First-principles data

compound	system	method	remark	Bader charge of C (with the core hole, counting its charge) [e]	adsorbate's gain of Bader electrons with the core hole (which overstates the charge transfer)
bare monoclinic HfO2(001)	C atom (bonded to 3 C, and to Hf of the surface) of intact adsorbed Ru(EtCp)2, coverage 0.95 per nm²	r²SCAN on r²SCAN+rVV10 geometries	the surface is metastable, as it has a lower form; partly dissociated, with a bond stretched by over 18%; a bond of the surface opens; less sure, as electrons probably drifted into a level that the hole pulls down	-1.23	0.23